First-principles data

Q: What does HSE give for Hf$_2$ZrVMn$_2$Si$_4$ (Cm)?
A: The density of states within about 0.4 eV of the Fermi level is 0.361 states/eV per atom and the energy of mixing from HfZrMnSi2 and HfVMnSi2 in the C2/m structure is 90.33 meV/atom.

Task: estimate the HSEsol result for a neutral La-on-Ca antisite in BaCa2LaAg4 (R-3m) (32-atom cell).
Answer: density of states within about 0.4 eV of the Fermi level 0.610 states/eV per atom

Task: estimate the GGA-PBEsol result for the neutral Cu vacancy (V$_{Cu}$) (next to 2 Cu and 10 Pt) in Pt$_2$Cu (P$\bar{1}$) (supercell of 36 atoms).
Answer: density of states within about 0.4 eV of the Fermi level 0.910 states/eV per atom

Task: estimate the HSEsol result for the neutral Rh vacancy (V$_{Rh}$) in Mg$_2$HfZrRh$_4$ (P4/mmm) (supercell of 32 atoms).
Answer: density of states within about 0.4 eV of the Fermi level 0.297 states/eV per atom

Task: estimate the BLYP result for V substituting for Mo in NbMoCr4 (F-43m) (1 in 4).
Answer: density of states within about 0.4 eV of the Fermi level 1.302 states/eV per atom

Q: What does MS0 give for a neutral Al vacancy (site 3 of 3) in AgAl6 (R-3m) (28-atom cell)?
A: The density of states within about 0.4 eV of the Fermi level is 0.346 states/eV per atom.

Q: What does GGA-PBEsol give for B incorporated on the C sublattice (B$_{C}$) in TiTaAlC (P$\bar{6}$m2) (1 of 8 replaced)?
A: The density of states within about 0.4 eV of the Fermi level is 0.327 states/eV per atom.

Task: estimate the LDA result for Mn incorporated on the Ni sublattice (Mn$_{Ni}$) in HfZrNi$_2$Ge$_4$ (P4mm) (1 of 8 replaced).
Answer: density of states within about 0.4 eV of the Fermi level 0.614 states/eV per atom

Q: What does HSE12s give for Ni substituting for Zn (next to 1 Pd and 2 Zn) in Ba3Pd2Zn4 (C2/m) (1 in 12)?
A: The density of states within about 0.4 eV of the Fermi level is 0.514 states/eV per atom.

Task: estimate the GGA-PBEsol result for Pt2NiAl3 (R3m).
Answer: density of states within about 0.4 eV of the Fermi level 0.506 states/eV per atom

Q: What does r²SCAN give for Sc$_3$Zn$_7$Ga$_2$ (C2/m)?
A: The density of states within about 0.4 eV of the Fermi level is 0.571 states/eV per atom.

Task: estimate the r2SCAN+D3(BJ) result for neutral interstitial Ga (Ga$_{i}$) in Ca$_2$Ga$_7$Ge (P$\bar{4}$m2) (supercell of 30 atoms).
Answer: density of states within about 0.4 eV of the Fermi level 0.287 states/eV per atom